First-principles data

CaGa5 (F-43m)
functional: PET-MAD-S 1.6 (machine-learned potential)
volume: 19.7 Å³ per atom